[rSCAN] LiCuBr2 (#115), 2D form, 1 layer: ionisation energy = 5.71 eV
[optB88-vdW] WTi3Se5Te2S (#156) (remark: doubtful: it includes the strain energy of another functional's geometry): ΔH_mix relative to WTi3Se5Te3 (P3m1) and WTi3Se5S3 (P3m1) = 16.98 meV/atom
[DFT (PBE)] ordered Sc0.5Ga0.5N (010) (#59), 4.5 Å film: conduction band minimum below the vacuum level = 2.28 eV
[SevenNet-0 (machine-learned potential)] TaNbTeSe7 (#1): largest normal-mode wavenumber at the simulation cell's Brillouin-zone center = 204.7 cm^-1, ΔH_mix relative to TaNbTe8 (P422) and TaNbSe8 (P422) = -15.32 meV/atom